First-principles data

We ran HSE06+D3 on C5H7Br2N5 (Pnma) and found that its calculated density is 2.191 g/cm³, its average nearest-neighbour interatomic distance is 1.226 Å, its a-axis lattice constant is 13.50 Å, its b-axis lattice constant is 6.739 Å, its c lattice constant is 9.895 Å and its average Br-site bond length (first coordination sphere) is 2.197 Å.
When orthorhombic SnZn2GeAs4 (Aem2) is calculated with DFT (r2SCAN), the calculated density is 5.368 g/cm³, the average nearest-neighbour interatomic distance is 2.450 Å, the a-axis lattice constant is 8.161 Å, the b-axis lattice constant is 8.171 Å and the c lattice constant is 11.54 Å.
We ran DFT (r2SCAN) on orthorhombic Hg4CdSTe4 (Imm2) and found that its calculated density is 7.243 g/cm³, its average nearest-neighbour interatomic distance is 2.768 Å, its a-axis lattice constant is 4.572 Å, its b-axis lattice constant is 4.577 Å, its c lattice constant is 31.93 Å and its mean distance d_avg of the 4 nearest atoms from the Cd site is 2.718 Å.
We ran DFT (r2SCAN) on orthorhombic GePb5C5Sn (Pmm2) and found that its calculated density is 8.810 g/cm³, its average nearest-neighbour interatomic distance is 2.324 Å, its a-axis lattice constant is 3.785 Å, its b-axis lattice constant is 3.788 Å, its c lattice constant is 16.93 Å and its average Pb-site bond length (first coordination sphere) is 2.316 Å.
When trigonal Zn3Pb3S2Se4 (P3m1) is calculated with DFT-PBEsol, the calculated density is 5.957 g/cm³, the average nearest-neighbour interatomic distance is 2.576 Å, the a-axis lattice constant is 4.063 Å, the c lattice constant is 23.36 Å and the mean distance d_avg of the 4 nearest atoms from the Pb site is 2.858 Å.
We ran DFT (r2SCAN) on RbLi3Ga4H4 (Pm) and found that its calculated density is 2.943 g/cm³, its a-axis lattice constant is 6.959 Å, its b-axis lattice constant is 4.334 Å, its c lattice constant is 7.353 Å, its conventional unit-cell parameter β is 98.09 ° and its average Li-site bond length (first coordination sphere) is 2.694 Å.
We ran HSE06+D3 on monoclinic C6H8P2O4S (P21/m) and found that its calculated density is 1.438 g/cm³, its average nearest-neighbour interatomic distance is 1.226 Å, its c lattice constant is 11.97 Å, its conventional unit-cell parameter β is 98.19 ° and its average P-site bond length (first coordination sphere) is 1.493 Å.
We ran DFT (r2SCAN) on Zn8Sn (I4/mmm) and found that its calculated density is 7.464 g/cm³, its average nearest-neighbour interatomic distance is 2.672 Å, its a-axis lattice constant is 8.471 Å, its c lattice constant is 3.979 Å and its mean distance d_avg of the 12 nearest atoms from the Zn site is 2.811 Å.
When monoclinic Sc2ZnAg2S5 (Cm) is calculated with DFT (r2SCAN), the calculated density is 3.805 g/cm³, the average nearest-neighbour interatomic distance is 2.412 Å, the a-axis lattice constant is 20.97 Å, the b-axis lattice constant is 4.033 Å, the c lattice constant is 5.698 Å and the conventional unit-cell parameter β is 105.8 °.
We ran DFT (r2SCAN) on tetragonal Zn4PbS3Se2 (I4mm) and found that its calculated density is 5.804 g/cm³, its average nearest-neighbour interatomic distance is 2.462 Å, its a-axis lattice constant is 3.548 Å, its c lattice constant is 32.87 Å and its mean distance d_avg of the 6 nearest atoms from the Zn site is 2.679 Å.
We ran DFT (r2SCAN) on orthorhombic Ir4Cr4Mn (Imm2) (remark: not the ground state; doubtful) and found that its calculated density is 13.87 g/cm³, its average nearest-neighbour interatomic distance is 2.614 Å, its a-axis lattice constant is 3.714 Å, its b-axis lattice constant is 8.179 Å, its c lattice constant is 8.134 Å and its mean distance d_avg of the 12 nearest atoms from the Mn site is 2.719 Å.
When rhombohedral GaCu2La (R-3m) is calculated with DFT (r2SCAN), the calculated density is 7.158 g/cm³, the average nearest-neighbour interatomic distance is 2.612 Å, the a-axis lattice constant is 4.239 Å, the c lattice constant is 15.01 Å and the minimum nearest-neighbour distance for Cu is 2.492 Å.
We ran DFT (r2SCAN) on tetragonal Ir2Mo5Nb (P-4m2) and found that its calculated density is 12.70 g/cm³, its average nearest-neighbour interatomic distance is 2.569 Å, its a-axis lattice constant is 4.999 Å, its c lattice constant is 5.007 Å and its mean distance d_avg of the 14 nearest atoms from the Nb site is 2.910 Å.
When rhombohedral NbSe2 (R3m) is calculated with rev-vdW-DF2, the calculated density is 6.452 g/cm³, the average nearest-neighbour interatomic distance is 2.607 Å, the a-axis lattice constant is 3.456 Å, the c lattice constant is 37.44 Å and the mean distance d_avg of the 6 nearest atoms from the Nb site is 2.607 Å. In experiments on NbSe2 (P63/mmc), the density is 6.25 g/cm³.
When CaCo3CuB (P6/mmm) is calculated with DFT-PBEsol, the calculated density is 6.588 g/cm³, the average nearest-neighbour interatomic distance is 2.226 Å, the a-axis lattice constant is 4.992 Å, the c lattice constant is 6.802 Å and the mean distance d_avg of the 2 nearest atoms from the Co site is 2.002 Å.
When trigonal BiSc2Sb (P3m1) (P3m1 order with 12% unlike pairs) is calculated with DFT (r2SCAN), the calculated density is 6.558 g/cm³, the average nearest-neighbour interatomic distance is 2.973 Å, the a-axis lattice constant is 4.214 Å and the c lattice constant is 27.71 Å.